In$_5$BiS$_2$Se$_2$Te$_5$ [Cm] by r2SCAN+D3(BJ) → V/N 29.9 Å^3/atom
C$_2$Si$_3$ [Imm2] by DFT (LDA) → V/N 11.5 Å^3/atom